First-principles data

| formula | system | functional | remark | net Rh atom uptake per ALD cycle at 100 °C [atoms/nm²] | net Rh atom uptake per ALD cycle at 200 °C [atoms/nm²] | net Rh atom uptake per ALD cycle at 300 °C [atoms/nm²] | net Rh atom uptake per ALD cycle at 400 °C [atoms/nm²] |
|---|---|---|---|---|---|---|---|
| Rh thermal ALD on Rh(111) with an (EtCp)Rh(cod)–HI–H$_{2}$ pulsing sequence | doses: 10 Pa for 2 s then 100 Pa for 10 s then 100 Pa for 10 s, with 5 s purges, cod: 1,5-cyclooctadiene | a mean-field microkinetic model on RPBE//rev-vdW-DF2 (worse than guessing on published processes) | this model missed its lab check; the model has no sink for the precursor's carbon, so any that stays limits growth; no growth of Rh; that may be false, as this functional puts deposition too far uphill | 0.00 | 0.00 | 0.00 | 0.00 |